First-principles data

TiC(100) (Fm-3m) deposited on CdS(10-10) (P63mc) | r²SCAN+rVV10 with HSE06 band edges (remark: this method failed a lab check: a barrier's change between two metals on one substrate) | Schottky barrier height for electrons: 0.94 eV | Schottky barrier height for holes: 1.25 eV
Ba3P2O8(0001) (R-3m) with a ScAl3(111) (Pm-3m) overlayer | r²SCAN+rVV10 (remark: this method failed a lab check: work of separation) | interfacial work of separation: 0.46 J/m^2